We ran r2SCAN+rVV10 on (C<sub>6</sub>H<sub>8</sub>N<sub>4</sub>)Cl<sub>2</sub> in C2/m and found that its bulk modulus is 16 GPa. We ran r²SCAN on Sc<sub>6</sub>Zn<sub>5</sub>Sn in Cmmm and found that its bulk modulus is 81 GPa. When Zr<sub>2</sub>RhGe<sub>2</sub> in P4/mbm is calculated with r²SCAN, the bulk modulus is 160 GPa. We ran r²SCAN on La<sub>5</sub>NiGe<sub>2</sub> in Pbam and found that its bulk modulus is 53 GPa. When MgNi<sub>2</sub>O<sub>4</sub> in Cmcm is calculated with r2SCAN+U, the bulk modulus is 191 GPa. When Y<sub>2</sub>FeC<sub>2</sub> in C2/m is calculated with r²SCAN, the bulk modulus is 100 GPa. We ran r²SCAN on HfNb<sub>2</sub>C<sub>2</sub> in Immm and found that its bulk modulus is 214 GPa. When MnPd<sub>3</sub> in I4/mmm is calculated with r²SCAN, the bulk modulus is 160 GPa. We ran r²SCAN on RhPtZnIn in Pmmm and found that its bulk modulus is 180 GPa. When Ag<sub>2</sub>Au<sub>2</sub>Zn<sub>7</sub> in C2/m is calculated with r²SCAN, the bulk modulus is 114 GPa. When ZnPtAsO6 in P-31c is calculated with r²SCAN, the bulk modulus is 162 GPa. When Sr<sub>3</sub>FeGe<sub>2</sub>O<sub>9</sub> in P-3m1 is calculated with r2SCAN+U, the bulk modulus is 152 GPa.